First-principles data

When Hf3Te (P1) is calculated with r²SCAN, the electronic DOS in a window of about ±0.4 eV centered on the Fermi energy is 0.602 states/eV per atom.
We ran r²SCAN+SOC on Y substituting for Ba in BaTeSe2 (P4mm) (1 in 8) (remark: doubtful: the average over energy may be far from the value at the Fermi level itself, and can even change the other way) and found that its electronic DOS in a window of about ±0.4 eV centered on the Fermi energy is 0.207 states/eV per atom.
When ScPdCu2Ni2 (Imm2) is calculated with N12-SX, the electronic DOS in a window of about ±0.4 eV centered on the Fermi energy is 0.354 states/eV per atom.
We ran r²SCAN on ZrHg (P4/mmm) and found that its electronic DOS in a window of about ±0.4 eV centered on the Fermi energy is 0.916 states/eV per atom, its second-order elastic constant C11 is 113.5 GPa, its second-order elastic constant C12 is 115.2 GPa, its second-order elastic constant C13 is 96.63 GPa, its second-order elastic constant C33 is 162.9 GPa and its second-order elastic constant C44 is 70.13 GPa.
We ran r²SCAN+SOC on substitutional Ta on the Pd site in Pd2In3 (P-3m1) (1 out of 12) and found that its electronic DOS in a window of about ±0.4 eV centered on the Fermi energy is 0.345 states/eV per atom.
When substitutional Mg on the Ag site in Ca5Ag2Cd (Fmmm) (1 out of 8) is calculated with GGA-PBEsol, the electronic DOS in a window of about ±0.4 eV centered on the Fermi energy is 0.750 states/eV per atom.
When Pt2CuAl (I4/mmm) is calculated with GGA-PBEsol, the electronic DOS in a window of about ±0.4 eV centered on the Fermi energy is 0.257 states/eV per atom.
When substitutional Sn on the Mg site in CaMg4Pd2 (P42/mnm) (1 out of 16) is calculated with SG4, the electronic DOS in a window of about ±0.4 eV centered on the Fermi energy is 0.412 states/eV per atom.
When substitutional In on the Ag site in Ba2AgZn4Ge3 (P-4m2) (1 out of 4) is calculated with r²SCAN, the electronic DOS in a window of about ±0.4 eV centered on the Fermi energy is 0.294 states/eV per atom.
We ran r²SCAN on Sc substituting for Hf in HfNiCuIn (P-3m1) (1 in 8) and found that its electronic DOS in a window of about ±0.4 eV centered on the Fermi energy is 0.484 states/eV per atom.
When Cr2HfZrN4 (R3m) is calculated with TM, the electronic DOS in a window of about ±0.4 eV centered on the Fermi energy is 0.245 states/eV per atom, the DOS spin polarization near EF is -41.99 % and the highest spin magnetic moment among all atomic sites is 2.452 μ_B.
When Sn substituting for Ge in ScNi9Ge2 (P4/mmm) (1 in 8) is calculated with r²SCAN, the electronic DOS in a window of about ±0.4 eV centered on the Fermi energy is 0.762 states/eV per atom.